Simulation summary

Hf1 O4 Zr1 [Pc], La atom occupying a Hf lattice site, polar orthorhombic phase, Hf and Zr in alternate (001) planes, charge 0, spin 1/2, about C1 symmetry, nucleus: Hf with 7 O at 2.09 to 2.20 Å, 2.13 Å from the atom with the most spin by DD-PBE0 on HSE06 geometries (remark: a lower, rearranged state exists; the defect's images may have set the spin's place; the isotropic part lacks core polarization) → Hf-177 isotropic HFCC -15.3 MHz, b(¹⁷⁷Hf) in A∥ = a + 2b -0.48 MHz
amorphous In-Ga-Zn oxide (In:Ga:Zn = 3:1:1), O atom (bonded to 3 In; 2.98 Å from the defect) at interstitial H (charge -1; as a hydroxyl; nearest metals In at 2.6 Å, In at 2.6 Å, In at 3.2 Å, Ga at 3.3 Å and Zn at 3.7 Å) by HSE06 on r²SCAN geometries (remark: such values missed their lab check; a learned potential made the glass; metals trap two of the electrons, and in HSE06 such forms are almost never as stable as charge +1) → ¹⁷O quadrupole coupling constant (C_Q) 5.42 MHz
4H-SiC [P6_3mc], Be atom occupying a C lattice site, on the quasi-cubic site of C, net spin 3 μB at charge +1 and 2 μB at charge 0 by HSE (remark: one charge is never the lowest (negative U); the same atoms are lower as another defect; the spin is unsure) → trap level Et − Ev (+/0) 1.12 eV, trap depth Ec − Et (+/0) 2.02 eV
V + Os system (two neutral atoms in free space), lowest electronic state found, classical scattering by the repulsive part of the potential, V striking Os at rest, by laboratory energy by scalar-relativistic r²SCAN (remark: not checked against measurements) → nuclear stopping cross section at 127 eV 163 eV Å², nuclear stopping cross section at 380 eV 329 eV Å², nuclear stopping cross section at 1268 eV 643 eV Å², nuclear stopping cross section at 3803 eV 1050 eV Å²